DFT results

| compound | symmetry | system | functional | minimum distance between the two nitrogen atoms [Å] |
|---|---|---|---|---|
| Mg8 N1 O7 | P4/mmm | well-separated dopants | DFT (r2SCAN) | 4.228 |